Calculated properties

| formula | space group | case | theory | theoretical band gap [eV] |
|---|---|---|---|---|
| IrB | Cmcm | biaxial ε_∥ = +3%, (010) plane | PBEsol | 0.00 |